Calculated properties

r2SCAN predicts that LiGeSbTe₃ (Imm2) has a net magnetization of 0.0 μ_B/atom.
HSE06 gives Mg₂CdO₃ (Cmc2₁) a calculated minimum vertical gap between the valence and conduction bands of 3.55 eV, a calculated fundamental gap including spin–orbit effects of 3.41 eV, a theoretical density of 4.42 g/cm³ and a ΔE vs. competing phases of 62 meV per atom.
r2SCAN gives Dy6Pt2O (P21/c) a heat of formation of -1.4 eV atom⁻¹.
r2SCAN gives RuN2 (Pnnm) a modulus of rigidity (G) of 181 GPa and an E of 454 GPa.
r2SCAN predicts that the (023) surface plane of Pd₅Si (C2/m) has a workfunction of 5.0 eV.
r²SCAN, for the best-conducting or the mean polarisation predicts that NbB₃ (C2/c) (remark: above a zero of ε1 at 2.91 eV that is too damped to count) has a lowest plasmon energy for the most conductive or the average polarisation of 23.84 eV.
r²SCAN+rVV10 gives the (110) surface plane of Ta₂Cr (I4/mmm) a workfunction of 4.8 eV.
r2SCAN gives Ti₄WIr₃ (Im3̄m) (remark: the magnetic order is undecided) a largest atomic magnetic moment of 0.13 Bohr magnetons, a magnetic polarization J of 0.04 T, a spin polarization ratio at the Fermi energy (absolute value) of 16 % and an energy of the lowest non-ferromagnetic order relative to the ferromagnetic state of 1 meV per magnetic atom.
r2SCAN gives Ba₂As₂O₇ (P1̄) a calculated electronic band gap of 4.4 eV.
r²SCAN+DMFT at 600 K with a fixed double counting predicts that VCo (Pm3̄m) (double counting: fixed, kelvin: 600, wavelength: 248) has an energy gap of the paramagnetic phase in the DMFT optical-response calculation of 0.0 eV.
r²SCAN+rVV10 predicts that pyrite-type CdSe₂ has a lattice thermal conductivity κa at 300 K from r2SCAN BTE calculations of 1.70 W m-1 K-1, a lattice thermal conductivity along the b axis at 300 K (BTE, r2SCAN) of 1.70 W m-1 K-1, a phonon thermal conductivity along the c axis at 300 K from r2SCAN Boltzmann transport calculations of 1.70 W m-1 K-1, a r2SCAN BTE mean free path Λ50 at 50% thermal conductivity accumulation at 300 K of 24.7 nm, a directionally averaged lattice thermal conductivity κl at 300 K for a monoisotopic composition (Peierls–Boltzmann equation, r2SCAN) of 1.71 W m-1 K-1 and a 4ph scattering rate Γ_4ph normalised by the total rate for heat-carrying modes at 300 K (BTE with r2SCAN force constants) of 11.5 %.
HSE06 predicts that ScS₂ (C2/m) has a calculated minimum vertical gap between the valence and conduction bands of 2.38 eV.
PBEsol predicts that wurtzite LaN (P6₃mc) (temperature: 300) has a phonon thermal conductivity κph in the best heat-conducting direction at 300 K (Boltzmann transport, PBEsol functional) of 29.61 W m-1 K-1, a PBEsol-BTE mean phonon thermal conductivity at 300 K neglecting phonon-isotope scattering of 24.53 W m-1 K-1, a four-phonon scattering fraction for heat-carrying phonons at 300 K (BTE, PBEsol) of 4.5 %, a phonon mean free path at 50% cumulative lattice thermal conductivity at 300 K (BTE, PBEsol) of 54.1 nm, a phonon thermal conductivity in the a direction at 300 K from the BTE with PBEsol force constants of 21.98 W m-1 K-1 and a lattice thermal conductivity along the b axis at 300 K from the Boltzmann transport equation with PBEsol of 21.98 W m-1 K-1.
r2SCAN predicts that the (110) surface plane of Li₂AuGa (F4̄3m) has a surface energy per unit area of 0.9 J/m^2.
r2SCAN gives Co₃Al₄ (R3̄m) a theoretical density of 5.32 g/cm³, a ΔE vs. competing phases of 99 meV per atom, an E_coh per atom of 4.47 eV atom⁻¹ and an electronic DOS g(EF) of 0.66 per eV per atom.
r2SCAN predicts that LaNi₄As₂ (P4₂/mnm) has a compression modulus of 142 GPa.